Simulation summary

Within HSE06, rhombohedral MgAl10O16 (space group R3m, No. 160) (temperature: 300, grain: 20) is found to have a κL along the highest-κL direction (BTE, HSE06, 300 K) of 25.72 W m⁻¹ K⁻¹, a HSE06-BTE average κ_lat at 300 K with no isotope scattering of 25.46 W m⁻¹ K⁻¹, a 4-phonon scattering normalised by total scattering for heat-transporting modes at 300 K (phonon Boltzmann equation, HSE06 hybrid DFT) of 2.1 %, a phonon mean free path at which the normalized cumulative κL reaches 0.5 (BTE with HSE06, T = 300 K) of 97.3 nm, a κL along a at 300 K (HSE06, BTE) of 25.72 W m⁻¹ K⁻¹ and a κph,b (300 K, HSE06 BTE) of 25.72 W m⁻¹ K⁻¹.
BeSiS3 (space group C2221) (temperature: 300) was studied in HSE06, where its κL along the highest-κL direction (BTE, HSE06, 300 K) equals 27.37 W m⁻¹ K⁻¹, its HSE06-BTE average κ_lat at 300 K with no isotope scattering equals 24.07 W m⁻¹ K⁻¹, its 4-phonon scattering normalised by total scattering for heat-transporting modes at 300 K (phonon Boltzmann equation, HSE06 hybrid DFT) equals 5.3 %, its phonon mean free path at which the normalized cumulative κL reaches 0.5 (BTE with HSE06, T = 300 K) equals 98.3 nm, its κL along a at 300 K (HSE06, BTE) equals 26.39 W m⁻¹ K⁻¹ and its κph,b (300 K, HSE06 BTE) equals 16.65 W m⁻¹ K⁻¹.
Within HSE06, tetragonal RbBaSr3MgSbTe4 (space group P4/nmm, No. 129) (temperature: 300) is found to have a κL along the highest-κL direction (BTE, HSE06, 300 K) of 3.80 W m⁻¹ K⁻¹, a HSE06-BTE average κ_lat at 300 K with no isotope scattering of 2.93 W m⁻¹ K⁻¹, a 4-phonon scattering normalised by total scattering for heat-transporting modes at 300 K (phonon Boltzmann equation, HSE06 hybrid DFT) of 12.9 %, a phonon mean free path at which the normalized cumulative κL reaches 0.5 (BTE with HSE06, T = 300 K) of 21.3 nm, a κL along a at 300 K (HSE06, BTE) of 3.80 W m⁻¹ K⁻¹ and a κph,b (300 K, HSE06 BTE) of 3.80 W m⁻¹ K⁻¹.
defect chalcopyrite zinc thiogallate (temperature: 300) was studied in HSE06, where its κL along the highest-κL direction (BTE, HSE06, 300 K) equals 19.31 W m⁻¹ K⁻¹, its HSE06-BTE average κ_lat at 300 K with no isotope scattering equals 16.25 W m⁻¹ K⁻¹, its 4-phonon scattering normalised by total scattering for heat-transporting modes at 300 K (phonon Boltzmann equation, HSE06 hybrid DFT) equals 8.0 %, its phonon mean free path at which the normalized cumulative κL reaches 0.5 (BTE with HSE06, T = 300 K) equals 179.7 nm, its κL along a at 300 K (HSE06, BTE) equals 13.90 W m⁻¹ K⁻¹ and its κph,b (300 K, HSE06 BTE) equals 13.90 W m⁻¹ K⁻¹.
Within HSE06, trigonal ZnBe5O6 (space group P31m, No. 157) (temperature: 300) is found to have a κL along the highest-κL direction (BTE, HSE06, 300 K) of 47.00 W m⁻¹ K⁻¹, a HSE06-BTE average κ_lat at 300 K with no isotope scattering of 45.73 W m⁻¹ K⁻¹, a 4-phonon scattering normalised by total scattering for heat-transporting modes at 300 K (phonon Boltzmann equation, HSE06 hybrid DFT) of 3.3 %, a phonon mean free path at which the normalized cumulative κL reaches 0.5 (BTE with HSE06, T = 300 K) of 124.2 nm, a κL along a at 300 K (HSE06, BTE) of 42.56 W m⁻¹ K⁻¹ and a κph,b (300 K, HSE06 BTE) of 42.56 W m⁻¹ K⁻¹.
tetragonal CsCuO (space group I4/mmm, No. 139) (temperature: 300) was studied in HSE06, where its κL along the highest-κL direction (BTE, HSE06, 300 K) equals 0.87 W m⁻¹ K⁻¹, its HSE06-BTE average κ_lat at 300 K with no isotope scattering equals 0.84 W m⁻¹ K⁻¹, its 4-phonon scattering normalised by total scattering for heat-transporting modes at 300 K (phonon Boltzmann equation, HSE06 hybrid DFT) equals 17.1 %, its phonon mean free path at which the normalized cumulative κL reaches 0.5 (BTE with HSE06, T = 300 K) equals 9.1 nm, its κL along a at 300 K (HSE06, BTE) equals 0.82 W m⁻¹ K⁻¹ and its κph,b (300 K, HSE06 BTE) equals 0.82 W m⁻¹ K⁻¹.
Within HSE06, orthorhombic Rb4Pt3S5 (space group Fmmm, No. 69) (temperature: 300) is found to have a κL along the highest-κL direction (BTE, HSE06, 300 K) of 1.59 W m⁻¹ K⁻¹, a HSE06-BTE average κ_lat at 300 K with no isotope scattering of 0.92 W m⁻¹ K⁻¹, a 4-phonon scattering normalised by total scattering for heat-transporting modes at 300 K (phonon Boltzmann equation, HSE06 hybrid DFT) of 16.0 %, a phonon mean free path at which the normalized cumulative κL reaches 0.5 (BTE with HSE06, T = 300 K) of 6.5 nm, a κL along a at 300 K (HSE06, BTE) of 0.72 W m⁻¹ K⁻¹ and a κph,b (300 K, HSE06 BTE) of 1.59 W m⁻¹ K⁻¹.
monoclinic KCaMoReO8 (space group P2/c, No. 13) (temperature: 300) was studied in HSE06, where its κL along the highest-κL direction (BTE, HSE06, 300 K) equals 1.20 W m⁻¹ K⁻¹, its HSE06-BTE average κ_lat at 300 K with no isotope scattering equals 0.92 W m⁻¹ K⁻¹, its 4-phonon scattering normalised by total scattering for heat-transporting modes at 300 K (phonon Boltzmann equation, HSE06 hybrid DFT) equals 18.2 %, its phonon mean free path at which the normalized cumulative κL reaches 0.5 (BTE with HSE06, T = 300 K) equals 3.9 nm, its κL along a at 300 K (HSE06, BTE) equals 1.10 W m⁻¹ K⁻¹ and its κph,b (300 K, HSE06 BTE) equals 0.60 W m⁻¹ K⁻¹.
tetragonal Li2AuTaTe4 (space group P-42m, No. 111) (temperature: 300) was studied in HSE06, where its κL along the highest-κL direction (BTE, HSE06, 300 K) equals 4.03 W m⁻¹ K⁻¹, its HSE06-BTE average κ_lat at 300 K with no isotope scattering equals 2.34 W m⁻¹ K⁻¹, its HSE06 four-phonon scattering fraction for heat-carrying modes at 300 K equals 36 %, its phonon mean free path at which the normalized cumulative κL reaches 0.5 (BTE with HSE06, T = 300 K) equals 94.3 nm, its κL along a at 300 K (HSE06, BTE) equals 1.48 W m⁻¹ K⁻¹ and its κph,b (300 K, HSE06 BTE) equals 1.48 W m⁻¹ K⁻¹.
Within HSE06, Pt2Ga2O7 (space group C2/m) (temperature: 300) is found to have a κL along the highest-κL direction (BTE, HSE06, 300 K) of 50.54 W m⁻¹ K⁻¹, a HSE06-BTE average κ_lat at 300 K with no isotope scattering of 23.46 W m⁻¹ K⁻¹, a 4-phonon scattering normalised by total scattering for heat-transporting modes at 300 K (phonon Boltzmann equation, HSE06 hybrid DFT) of 5.0 %, a phonon mean free path at which the normalized cumulative κL reaches 0.5 (BTE with HSE06, T = 300 K) of 82.3 nm, a κL along a at 300 K (HSE06, BTE) of 3.86 W m⁻¹ K⁻¹ and a κph,b (300 K, HSE06 BTE) of 50.54 W m⁻¹ K⁻¹.
Within HSE06, orthorhombic Ca2SnO4 (calcium orthostannate) (space group Pbam, No. 55) is found to have a κL along the highest-κL direction (BTE, HSE06, 300 K) of 15.85 W m⁻¹ K⁻¹.
triclinic AgZnSi3AsP4 (space group P1, No. 1) (temperature: 300, grain: 50) was studied in HSE06, where its κL along the highest-κL direction (BTE, HSE06, 300 K) equals 11.66 W m⁻¹ K⁻¹, its HSE06-BTE average κ_lat at 300 K with no isotope scattering equals 11.21 W m⁻¹ K⁻¹, its 4-phonon scattering normalised by total scattering for heat-transporting modes at 300 K (phonon Boltzmann equation, HSE06 hybrid DFT) equals 6.4 %, its phonon mean free path at which the normalized cumulative κL reaches 0.5 (BTE with HSE06, T = 300 K) equals 377.3 nm, its κL along a at 300 K (HSE06, BTE) equals 10.67 W m⁻¹ K⁻¹ and its κph,b (300 K, HSE06 BTE) equals 11.55 W m⁻¹ K⁻¹.